Calculated properties

Calculations on the (110) surface of Ti4MoIr5 in P4/mmm (8.1 Å film) with rev-vdW-DF2 (remark: doubtful: it includes the strain energy of another functional's geometry) yield a surface energy of 2.7 J/m2.

With LDA, we obtain for a Se-for-O substitution (site 1 of 3) in I1 Na1 O6 Pb2 in #14 (substitution level 1/24) (remark: doubtful: it includes the strain energy of another functional's geometry) a substitution energy of 3.6 eV.

With r²SCAN+SOC, we obtain for K substituting for Ca in CaRu2P2 in I4/mmm (1 in 5) a density of states within about 0.4 eV of the Fermi level of 0.296 states/eV per atom.

With PET-OMAD-S (machine-learned potential), we obtain for a neutral C vacancy (site 3 of 6) in Al4Hf2ZrC6 in R3m (52-atom cell, from the pure elements) a defect formation energy of 1.0 eV.

With r²SCAN-L, we obtain for a Nb-for-Ru substitution in orthorhombic RuB$_2$ (substitution level 1/8) a substitution energy of -0.4 eV.

With r2SCAN, we obtain for BaV2O6 in P21/c a shortest distance between two atoms of 1.644 Å.

Calculations on the (110) facet of Ge1 Ni1 V1 in #11 (t$_{film}$ = 11.3 Å) with N12 yield a density of states within about 0.2 eV of the Fermi level of 0.860 states/eV per atom.

With r2SCAN, we obtain for a Ni-for-Cu substitution in As2 Au1 Ba2 Cu1 in #187 (substitution level 1/4) a density of states within about 0.4 eV of the Fermi level of 0.231 states/eV per atom.

With PBEsol, we obtain for a neutral Tl-on-Te antisite (site 2 of 2) in Cu2 Ge1 Te4 Tl2 in #42 (vs. pure elements, 36 atoms/cell) a defect formation energy of 1.0 eV.

Calculations on the (010) facet of Cl1 Cu1 In2 Se3 in #8 (t$_{film}$ = 10.2 Å) with r²SCAN+D3(BJ)-ATM yield an electron affinity of 4.5 eV.

With LDA, we obtain for the (100) facet of Cu1 Ge1 Ti1 in #139 (t$_{film}$ = 10.8 Å) a density of states within about 0.2 eV of the Fermi level of 0.590 states/eV per atom.

With PBEsol, we obtain for Ir5 Rh4 in #139 (remark: without LO-TO splitting) a top optical phonon of 225 cm-1.

Calculations on Nb4 Ru1 Ta5 in #123 with PBEsol yield a volume of 17 Å³/atom.

Calculations on the (11$\bar{2}$0) facet of Ca1 Pt4 Sn2 Y1 in #187 (t$_{film}$ = 6.8 Å) with HISS yield a calculated band gap of 0.0 eV.

With LDA, we obtain for a neutral missing Ta atom (site 2 of 2) in Mo1 N4 Ta2 W1 in #10 (32 atoms/cell) a density of states within about 0.4 eV of the Fermi level of 0.359 states/eV per atom.

Calculations on the (100) facet of Au1 Bi2 Ca1 in #139 (t$_{film}$ = 7.0 Å) with HSE06 yield a calculated band gap of 0.0 eV.

Calculations on Ba3In2Ge4 in C2/m with HSE06 (remark: doubtful: it includes the strain energy of another functional's geometry) yield an energy of formation of -0.5 eV/atom.

With r2SCAN, we obtain for an Al-for-In substitution in In1 K1 O2 in #166 (substitution level 1/7) a substitution energy of -2.6 eV.

Calculations on Ag2 Ca1 Ge1 S4 in #23 with r²SCAN+D3(BJ) yield a hole mass (harmonic mean over directions) of 0.397 m_e.

With HSE06, we obtain for Cl1 Eu1 F1 in #129 a net moment of 2.3 μB/atom.

With PET-OMat-S (machine-learned potential), we obtain for a neutral missing Pd atom (11-fold site) in Ga1 Mg1 Pd5 in #123 (vs. pure elements, 28 atoms/cell) a defect formation energy of 1.1 eV.

With AM05, we obtain for Sb substituting for Te in MgHgSeTe in Pmm2 (1 in 8) a calculated widest gap near the Fermi level of 0.294 eV and a calculated gap between filled and empty levels of 0.000 eV.

With r2SCAN, we obtain for a neutral missing Ta atom in O5 P1 Ta1 in #129 (28 atoms/cell) a calculated widest gap near the Fermi level of 2.630 eV and a calculated gap between filled and empty levels of 0.000 eV.

With HSE06, we obtain for B8 C4 S1 Se3 in #5 a mean distance from S to its 4 nearest neighbours of 2.006 Å and a mean distance from Se to its 4 nearest neighbours of 2.060 Å.

Calculations on a neutral missing Te atom in Cd1 Pb2 Se1 Te2 in #164 (24 atoms/cell) with HSE06 yield a mean outward shift of the defect site's first shell of neighbours of -0.027 Å and a largest shift of a host atom of 0.449 Å.

With r2SCAN, we obtain for a neutral missing Si atom in O4 Si1 Ti1 in #216 (24 atoms/cell) (remark: doubtful) a largest spin moment on one atom of 0.791 μB.

Calculations on Pb substituting for Ga (site 2 of 3) in Mg2NiGa8 in Cmmm (1 in 24) with N12 yield a density of states within about 0.4 eV of the Fermi level of 0.377 states/eV per atom.

With PBEsol+DMFT, we obtain for La3RhZn3SnGe in P-6 a largest lasting moment of a d shell in the paramagnet of 0.019 μB, a largest instantaneous moment of a d shell of 1.145 μB and a mass enhancement of the quasiparticles of 1.009.

Calculations on a Pb-for-Ge substitution in Ge1 S2 Sc4 in #11 (substitution level 1/4) with HSEsol yield a density of states within about 0.4 eV of the Fermi level of 0.461 states/eV per atom.

With rev-vdW-DF2, we obtain for a free-standing 2D crystal of stibnite Sb$_2$S$_3$ (1 ML) an ionization energy of 5.6 eV.

Calculations on a neutral missing Pt atom (site 5 of 5) in Fe1 Hf3 Pt12 in #123 (32 atoms/cell) with PBEsol yield a density of states within about 0.4 eV of the Fermi level of 0.482 states/eV per atom, a spin polarisation near the Fermi level of -25.78 %, a net spin moment of the cell of 9.31 μB and a largest spin moment on one atom of 3.451 μB.

Calculations on Sr8Te5Se in C2/m with PET-OMAD-S (machine-learned potential) yield a shear modulus (Hill average) of 15.54 GPa, a Young's modulus (Hill average) of 39.02 GPa, a highest zone-centre vibration of the computed cell of 154.5 cm⁻¹, an energy of mixing from Sr4Te3 and Sr4Se3 in the R-3m structure of 6.832 meV/atom, a Poisson's ratio (Hill average) of 0.255 and a longitudinal speed of sound in a polycrystal of 3.305 km/s.